At the PET-OMAD-S (machine-learned potential) level, Al2CO in P-4m2 shows a Hill shear modulus of 64.32 GPa, a Hill Young's modulus E_H of 167.1 GPa, a C11 of 295.6 GPa, a C12 of 111.4 GPa, a C13 of 134.1 GPa and a C33 of 118.6 GPa.
According to PET-OMat-S (machine-learned potential), SrZnSn in P63/mmc, hexagonal has a Hill shear modulus of 25.83 GPa, a Hill Young's modulus E_H of 62.05 GPa, a Hill-averaged Poisson ratio of 0.201, a speed of sound (longitudinal, polycrystalline) of 3.616 km s⁻¹, a polycrystalline transverse sound velocity of 2.211 km s⁻¹ and an elastic-constant Debye temperature T_D of 238.0 K.
At the MACE-MPA-0 (machine-learned potential) level, WRh4 in I4/mmm shows a Hill shear modulus of 143.6 GPa, a Hill Young's modulus E_H of 366.2 GPa, a C11 of 497.9 GPa, a C12 of 124.2 GPa, a C13 of 193.7 GPa and a C33 of 428.2 GPa.
At the PET-OMat-S (machine-learned potential) level, RbNaBr2 in R-3m, rhombohedral shows a Hill shear modulus of 7.47 GPa, a Hill Young's modulus E_H of 19.16 GPa, a C11 of 22.19 GPa, a C12 of 9.93 GPa, a C13 of 10.77 GPa and a C33 of 25.48 GPa.